Ga3Al3Sb5P [Cm] | DFT (PBEsol) | mean distance from P to its 4 nearest neighbours: 2.435 Å | mean distance from Sb to its 4 nearest neighbours: 2.648 Å
MgFeF4 [Cmmm] | DFT (PBEsol) | bulk modulus: 106 GPa
Ba2Te3 (110) surface [I41md], 9.4 Å thin film | DFT (PBE) | mean distance to the nearest neighbour: 3.168 Å | distance between the film's outermost nuclei: 8.868 Å | shortest distance between two atoms: 2.813 Å
rock-salt TaC [Fm-3m] | DFT (PBEsol) | lattice constant a: 4.440 Å; vs lab value: a = 4.45 Å
MnZnPCl [R3m], sheet, number of layers: 3 | PBE+D3(BJ) (remark: not the ground state) | cleavage energy: 0.32 J/m²
InGa2PSb2 [Imm2], (010) surface, 8.6 Å film | HSE06 hybrid DFT | electron affinity: 3.99 eV
HfZrTiN3 [Imm2], (010) surface, 6.7 Å film | DFT (PBE) | density of states within about 0.2 eV of the Fermi level: 0.338 states/eV per atom
GeSi2N4 [Cc] | SevenNet-l3i5+D3(BJ) (machine-learned potential) | volume: 10.1 Å³ per atom
Cu3AsSe4 [I-42m] | DFT (PBE) | density of states within about 0.4 eV of the Fermi level: 0.380 states/eV per atom
ordered Sn0.5Ge0.5O2 (110) surface [I41md], 4.6 Å thin film | HSE06@PBE | ionization energy: 9.52 eV
WSSe [Imm2], sheet, 1-layer-thick film | r2SCAN+rVV10 | electron affinity: 3.73 eV
magnesium metasilicate [C2/m] | MACE-MPA-0 (machine-learned potential) | shear modulus (Hill average): 57.32 GPa | Young's modulus (Hill average): 154.6 GPa; vs lab value: MgSiO3 (orthorhombic perovskite, Pnma): shear modulus 184 GPa; MgSiO3 (phase not stated): Young's modulus 90 GPa (ceramic)